DFT results

a-InGaZnO₄ at a low density of 5.53 g/cm³, O atom (bonded to 1 In, 1 Ga and 1 Zn; 3.05 Å from the defect) at an O vacancy (charge 0; the missing O was bonded to 1 In, 2 Ga and 1 Zn; nearest metals Zn at 1.5 Å, Ga at 1.7 Å, Ga at 2.3 Å, In at 2.4 Å and Ga at 3.7 Å) by HSE06 on r2SCAN geometries (remark: such values missed their lab check; a learned potential made the glass) => ¹⁷O quadrupole coupling C_Q (eQV_zz/h) 4.36 MHz